DFT results

crystal  symmetry  system  theory  result
MgO10  P4/mmm  -  vdW-DF-C09  atomic volume 10.6 Å^3/atom
C₄H₅N₃O₂  #1  at 6 GPa  r2SCAN+D3(BJ)-ATM  theoretical VBM–CBM gap 2.06 eV